| Compound | Case | Theory | Remark | Result |
|---|---|---|---|---|
| H-terminated Si(001)-(2×1) except at the reaction site | reaction SiH3Cl(g) → SiH3* + Cl* (dissociative adsorption) at the two atoms of one dimer (bare Si and bare Si), slab model with a 2.36 nm² lateral cell | HSE06-D3(BJ)//r2SCAN+rVV10 | r2SCAN+rVV10 missed its lab check on barriers | activation barrier (from the adsorbed state) 0.19 eV; transition-state energy (relative to the separated reactants) -0.42 eV; reverse barrier 2.19 eV; overall barrier (largest rise from any state to a later one) 0.19 eV |
| OH-terminated α-cristobalite SiO2(101), 4.9 single SiOH/nm² | reaction OH* + aniline → NHPh* + H2O (surface group's replacement), slab model with a 1.63 nm² lateral cell | ωB97M-V//r2SCAN+rVV10 with a CCSD(T) cluster correction | not checked against measurements | activation barrier (from the adsorbed state) 1.83 eV; transition-state energy (relative to the separated reactants) 1.01 eV; reverse barrier (from the adsorbed products) 1.08 eV; overall barrier (largest rise from any state to a later one, desorption included) 1.90 eV |
| beta-Si3N4 (0001) surface bearing 6.0 OH and 6.0 NH per nm² | etch step (*N)2(*NH)SiF + HF(g) + H2O(g) → (*N)(*NH)SiF2 + *NH + H2O(g) (HF breaking the Si-N back bond (to *N), with H2O as the proton's relay), periodic surface cell, 1.50 nm² in area | ωB97M-V//r2SCAN+rVV10 with a CCSD(T) cluster correction | r2SCAN+rVV10 missed its lab check on barriers; the surface is metastable, as it has a lower form | activation barrier (from the adsorbed state) 1.43 eV; transition-state energy (relative to the separated reactants) 0.42 eV; reverse barrier (from the adsorbed products) 0.93 eV |
| hydroxylated monoclinic HfO2(001), with 7.6 bridging OH per nm² | reaction O-H* + O-MoO2Cl* → (O)2MoO2* + HCl (later ligand exchange; following O-H* + MoO2Cl2 → O-MoO2Cl* + HCl; the grafted Mo is bonded to two O and one OH of the surface), 1.06 nm² cell | r2SCAN+rVV10 | this method missed its lab check on barriers; a lower path may exist; the products lie above the transition state; the saddle covers only part of the step | activation barrier 0.53 eV; overall barrier (largest rise from any state to a later one, desorption included) 1.75 eV |
| (001)-(2×1) surface of Si0.5Ge0.5 strained to silicon (−2.0%), hydrogen-terminated away from the reaction site | reaction SiH2Cl2(g) → SiH2Cl* + Cl* (dissociative adsorption; SiH2Cl goes to the Ge atom and Cl to the Si atom) at the two atoms of one dimer (bare Si and bare Ge), slab model with a 2.36 nm² lateral cell | HSE06-D3(BJ)//r2SCAN+rVV10 | r2SCAN+rVV10 missed its lab check on barriers; a barrierless path may exist; one random arrangement of the alloy | activation barrier (from the adsorbed state) 0.15 eV; transition-state energy (relative to the separated reactants) -0.39 eV; reverse barrier 1.89 eV; overall barrier (largest rise from any state to a later one) 0.15 eV |
| clean Si(001)-2×1 | reaction GeH4(g) → GeH3* + H* (dissociative adsorption; GeH3 goes to the Si atom and H to the As atom) at the two atoms of one dimer (bare Si and bare As), 2.36 nm² cell | r2SCAN+rVV10 | this method missed its lab check on barriers; a lower path may exist | activation barrier (from the adsorbed state) 0.86 eV; transition-state energy (relative to the separated reactants) 0.77 eV; overall barrier (largest rise from any state to a later one) 0.86 eV |
| a-SiCN:H with 39 at.% H (modeled as Si36N22C28H54) | reaction Si-CH3 + H2S → Si-SH + CH4 of one molecule with one Si-CH3 bond, for the bond that gave the lowest TS in the search | rev-vdW-DF2 on r2SCAN+rVV10 geometries | barely checked against measurements; the glass is a bond-switching model; probably about 0.2 eV too low, to judge by coupled cluster on molecules; a higher saddle may lie on the way | activation barrier (from the molecule's lowest state beside the bond) 1.54 eV |
| AlN(0001) with 0.75 ML NH2 and 0.25 ML NH3 on the surface Al atoms, after the reaction N-H* + MoOCl4 → N-MoOCl3* + HCl | reaction MoOCl3* + H2 → MoHCl3(OH)*, 1.00 nm² of surface per supercell | HSE06-D3(BJ)//r2SCAN+rVV10 | not checked against measurements; the polar slab has an unscreened field; the precursor's own reaction is doubtful; the reference surface relaxed to a lower form | activation barrier (from the adsorbed state) 2.15 eV; transition-state energy (relative to the separated reactants) 2.07 eV; reaction energy (from the separated reactants to the adsorbed products) 0.37 eV |
| hydrogen-terminated Ge(001)-2×1 surface | reaction SiH4(g) + H* → SiH3* + H2(g) (exchange with a surface group; the molecule's Si atom gives one of its own H atoms to the leaving group, and takes the surface's) at a surface Ge atom, slab model with a 2.56 nm² lateral cell | ωB97M-V//r2SCAN+rVV10 | not checked against measurements | activation barrier (from the adsorbed state) 2.57 eV; transition-state energy (relative to the separated reactants) 2.30 eV; reverse barrier (from the adsorbed products) 2.58 eV; overall barrier (largest rise from any state to a later one, desorption included) 2.57 eV |
| H-covered GaN(0001), strained by −3.0% in its plane | reaction H* + H* → H2(g) (recombinative desorption) at two neighbouring top atoms (Ga-H and Ga-H), 0.75 ML H coverage, 0.99 nm² surface cell | rev-vdW-DF2//r2SCAN+rVV10 | r2SCAN+rVV10 missed its lab check on barriers | activation barrier 2.48 eV; reverse barrier (from the adsorbed products) 0.38 eV |
| amorphous WO3 with 4.1 OH per nm² (a model of tungsten's native oxide) | reaction Ru(dmbd)(CO)3 → C9H9O3Ru* + H* (by C-H scission; Ru(dmbd)(CO)3 = tricarbonyl(2,3-dimethylbutadiene)ruthenium), 1.46 nm² cell | r2SCAN+rVV10 | this method missed its lab check on barriers; one patch of a glass that a learned potential made | activation barrier (from the adsorbed state) 2.01 eV; transition-state energy (relative to the separated reactants) 1.17 eV |
| hydroxylated α-Al2O3(0001) surface (15.3 bridging OH nm⁻²) | reaction (O)2Al(OiPr)* + H2O → (O)2Al(OH)* + iPrOH (co-reactant's ligand exchange; following O-H* + AlMe2(OiPr) → O-AlMe(OiPr)* + CH4 and then O-H* + O-AlMe(OiPr)* → (O)2Al(OiPr)* + CH4; the grafted Al is bonded to one Al, two O and one OH of the surface), slab model with a 1.37 nm² lateral cell | r2SCAN+rVV10 | this method missed its lab check on barriers | activation barrier (from the adsorbed state) 0.63 eV; transition-state energy (relative to the separated reactants) -0.19 eV; reverse barrier (from the adsorbed products) 0.40 eV; overall barrier (largest rise from any state to a later one, desorption included) 0.98 eV |
| O-bound Ru(CO)3(TMM·H) complex from the reaction of Ru(TMM)(CO)3 (TMM = trimethylenemethane) with surface O-H on amorphous TiO2 having 4.1 OH per nm² | reaction Ru(CO)3(tmm·H)* + H2 → Ru(CO)2(tmm·H)(H2)* + CO, 1.46 nm² of surface per supercell | r2SCAN+rVV10 | not checked against measurements; a lower path may exist; one patch of a glass that a learned potential made | activation barrier (from the adsorbed state) 1.59 eV; transition-state energy (relative to the separated reactants) 1.48 eV |
| a-Ta2O5 with a surface OH coverage of 4.7 per nm² | reaction aniline → NHPh* + H* (by N-H scission), 1.27 nm² of surface per supercell | optB88-vdW//r2SCAN+rVV10 | r2SCAN+rVV10 missed its lab check on barriers; one patch of a glass that a learned potential made; the slab has a lower form | activation barrier (from the adsorbed state) 1.42 eV; transition-state energy (relative to the separated reactants) -0.17 eV |
| clean (110) facet of W | reaction HfCp(NMe2)3 → Hf(C5H5)(NMe2)2* + NMe2* (HfCp(NMe2)3 = (cyclopentadienyl)tris(dimethylamido)hafnium), 1.13 nm² of surface per supercell | rev-vdW-DF2//r2SCAN+rVV10 | r2SCAN+rVV10 missed its lab check on barriers; crowded by its periodic images; the adsorbed molecule has a nearly broken bond | activation barrier (from the adsorbed state) 1.10 eV |
| bare Cu(111) | reaction BuPO3H2 → C4H10O3P* + H* (by C-H scission; BuPO3H2 = butylphosphonic acid), 1.48 nm² cell | optB88-vdW//r2SCAN+rVV10 | r2SCAN+rVV10 missed its lab check on barriers | activation barrier (from the adsorbed state) 1.73 eV; transition-state energy (relative to the separated reactants) 0.55 eV |